Calculated properties

Crystal; Symmetry; Theory; Remark; E_form [eV/atom]
ordered Sn0.2Si0.3Ge0.5; R3m; MS2; doubtful: it includes the strain energy of another functional's geometry; 0.1
Mg3PdGa2Al3; P-62m; vdW-DF3-opt1; -; -0.3
V2Ag3; I4/mmm; GGA-PBEsol; -; 0.3
TiTaNbRu3; P3m1; r2SCAN+SOC; -; -0.5
AlPt2Zn2Ga2; R-3m; DFT-LDA; doubtful: it includes the strain energy of another functional's geometry; -0.4
Cs2KIrBr6; Fm-3m; HSE; -; -1.4
Y2SeH4; R-3m; MACE-MPA-0 (machine-learned potential); -; -1.0
GaAl3N3P; Cm; DFT-LDA; doubtful: it includes the strain energy of another functional's geometry; -1.0
WMo2Se2Te4; P-6m2; r2SCAN+rVV10; -; -0.4
ordered In0.5Ga0.5As; P3m1; DFT-LDA; -; -0.2
Ga4AlBAs6; P3m1; PET-MAD-S 1.6 (machine-learned potential); -; -0.3
Ba2HgBiSb; P21/m; HSE; -; -0.9
ordered AlP0.6As0.4; I-4m2; PBEsol+D3(BJ); doubtful: it includes the strain energy of another functional's geometry; -0.5
ordered Ga0.5Al0.5P; R3m; AM05; -; -0.5
NbMoAl6; P4/mmm; DFT-LDA; doubtful: it includes the strain energy of another functional's geometry; -0.4
Sb3Ga2N4As; R3m; WC; doubtful: it relaxed to a cell whose proportions differ from the given one's by over 8%; 0.2
Ti3MoC3N; Amm2; r2SCAN+D3(BJ)-ATM+SOC; -; -1.1
Sn6As5P; Cm; PET-OMat-S (machine-learned potential); doubtful: it includes the strain energy of another functional's geometry; 0.0
CaAg5In; I-4m2; PET-OMAD-S (machine-learned potential); -; -0.2
GdSF (gadolinium fluorosulfide); P4/nmm; r²SCAN; -; -3.3
ordered In0.6Ga0.2Al0.2As; Cm; HSE; -; -0.4
Ti2Ge; I4/mcm; GGA-PBEsol; -; -0.6
Ca2AsH; P-3m1; LAK; -; -0.7
Ba2N2F; C2/c; GGA-PBEsol; -; -1.6